First-principles data

[DD-PBE0 on HSE06 geometries] diamond cubic Si, Sc at a substitutional site, charge 0, spin 1/2, about Cs symmetry, nucleus: Si with 4 Si at 2.35 to 2.36 Å, 7.17 Å from the atom with the most spin, mean of 2 alike (remark: sensitive to the k-mesh): integrated spin magnetization in the atom's Voronoi volume = 0.009 electrons
[r2SCAN on HSE06 geometries] 4H-SiC, W interstitial, 4H polytype, charge +1, spin 1/2, about C3v symmetry, nucleus: C with 4 Si at 1.82 to 2.05 Å and 1 W at 2.19 Å, 2.19 Å from the atom with the most spin, mean of 3 alike: integrated spin magnetization in the atom's Voronoi volume = 0.067 electrons
[r2SCAN on HSE06 geometries] monoclinic HfO2, complex of Sn at the Hf position and an O monovacancy, charge +1, spin 1/2, on the O site with 3 Hf at a mean 2.08 Å, about C1 symmetry, nucleus: Hf with 6 O at 2.01 to 2.21 Å, 3.38 Å from the atom with the most spin (remark: this charge is never the stable one): integrated spin magnetization in the atom's Voronoi volume = 0.030 electrons